[r2SCAN+rVV10] vacuum-separated ZrO2 (001) slab containing 6 cation planes and constructed from the non-centrosymmetric orthorhombic structure (space group Pca2_1), polar axis: c, cell: 1x2 (53 Å²), positive face: F⁻ added, negative face: F replaces O, 1 of each per cell (remark: not checked against measurements; includes the effect of the field from its faces' net charge; rough, as the bare film leaves this phase): energy change from the bare film (per pair of charges put on the faces, taking up HF and giving off H2O, negative if favorable) = -2.074 eV
[one-shot HSE06 on r2SCAN+rVV10 orbitals and geometries] vacuum-separated HfO2 (011) slab containing 8 cation planes and constructed from the non-centrosymmetric orthorhombic structure (space group Pca2_1), P ∥ c, 1 × (O → 2 F) per face, 37 Å² cell (remark: not checked against measurements; includes the effect of the field from its faces' net charge; it may have no barrier to the lower form; rough, as the bare film leaves this phase; only metastable): energy change from the bare film (per O replaced by 2 F, taking up HF and giving off H2O, negative if favorable) = -1.978 eV
[HSE06 on r2SCAN+rVV10 geometries] a free-standing (001) film of 6 cation layers cut from polar orthorhombic (Pca21) Hf0.5Zr0.5O2, polar axis c, Hf and Zr in alternate planes, with 1 HF taken up on each face per 26 Å² cell, faces named by its polarization as cut (remark: not checked against measurements; the film left that phase as it relaxed, and what it became depends on the search; rough, as the bare film leaves this phase): energy change from the bare film (per HF taken up, negative if favorable) = -1.764 eV
[r2SCAN+rVV10] isolated AlN(0001) slab of 3 cation planes built from the P6_3mc wurtzite phase, (2×2) surface cell of 33 Å², F⁻ added to the positive face and H⁺ to the negative face, 3 of each (remark: not checked against measurements; rough, as the bare film leaves this phase): energy change from the bare film (per pair of charges put on the faces, taking up HF, negative if favorable) = -2.850 eV